DFT results

compound  space group  case  method  μ(Re) [Bohr magnetons]  relaxation volume ΔV_rel [Å^3]  shortest rhenium-boron distance [Å]
NbB2  P6/mmm, #191  additional atom of rhenium, on a B site, having kicked out the B atom  r²SCAN  0  26.5  2.00